Simulation summary

## amorphous RuO2 film on Ru(0001) bearing 3.8 OH/nm² (model of the native oxide on Ru), TiCl4 adsorbed, slab cell with a surface area of 1.57 nm²
rev-vdW-DF2//r2SCAN+rVV10 results
remark: not checked against measurements; a structure isn't fully relaxed; its electronic state is in doubt; one patch of a glass that a learned potential made; the reference surface relaxed to a lower form
adsorption energy of the intact molecule, negative when bound: -2.01 eV